Simulation summary

Q: What does evGW0@r2SCAN give for Ag$_{2}$In$_{2}$Se$_{3}$Te in No. 5?
A: The theoretical direct gap E$_{g}$,dir is 0.747 eV.

Q: What does DFT (r2SCAN) give for La$_{2}$PdSi (lanthanum palladium silicide) in No. 38 (remark: doubtful)?
A: The electron-phonon coupling strength λ is 0.474 and the electron mean free path at 300 K is 3.652 nm.

Task: estimate the DFT (r2SCAN) result for I$_{2}$O$_{2}$Pb$_{2}$Sr in No. 12.
Answer: effective mass of electrons 0.53 m_0

Q: What does PET-OMat-S (machine-learned potential) give for Ge$_{2}$Nb$_{3}$SiTi$_{3}$ in No. 189?
A: The minimum optical phonon frequency ω$_{min}$ at the Γ point (imaginary modes negative) is 139.8 cm^-1.

Task: estimate the DFT (r2SCAN) result for GaAlN$_{2}$ (gallium aluminum nitride) in No. 31 (ε$_{biax}$ = -1.5% in the (001) plane).
Answer: mean atomic volume 11 Å³/atom

Q: What does MACE-MPA-0 (machine-learned potential) give for Na$_{4}$SrAs$_{2}$ (sodium strontium arsenide) in No. 166?
A: The isotropic shear modulus μ (Hill approximation) is 17.03 GPa, the Hill-averaged Young's modulus is 43.11 GPa, the stiffness matrix element C11 is 61.59 GPa, the stiffness matrix element C12 is 25.80 GPa, the stiffness matrix element C13 is 15.60 GPa and the stiffness matrix element C33 is 45.01 GPa.

Task: estimate the hybrid DFT (HSE06) result for 2H-Te$_{2}$V in No. 194.
Answer: DOS within ~0.2 eV of E$_{F}$ 0.266 states/eV per atom, spin polarisation near the Fermi level 51.88 % and maximum site-projected spin moment 1.509 μB

Q: What does DFT (r2SCAN) give for Si2Ge3 in Imma?
A: The minimum optical phonon frequency ω$_{min}$ at the Γ point (imaginary modes negative) is 71.41 cm^-1, the isotropic average of the lattice thermal conductivity tensor at 300 K is 52.42 W/m·K and the Tr(κ$_{L}$)/3 at 300 K with zero isotopic mass variance is 62.84 W/m·K.